DFT results

1. Ba4Sb3AsO14 (space group C2/m): HSE06 (remark: doubtful: it includes the strain energy of another functional's geometry) energy of mixing from Ba2Sb2O7 and Ba2As2O7 in the Imma structure -9.057 meV/atom
2. orthorhombic Ba2SbAsO7 (space group Imma): SevenNet-l3i5 (machine-learned potential) (remark: doubtful: the cell and its end members may not have kept one structure) energy of mixing from Ba2Sb2O7 and Ba2As2O7 in the Imma structure -21.79 meV/atom
3. monoclinic Ba4SbAs3O14 (space group C2/m): PBEsol (remark: doubtful: the cell and its end members may not have kept one structure) energy of mixing from Ba2Sb2O7 and Ba2As2O7 in the Imma structure -13.19 meV/atom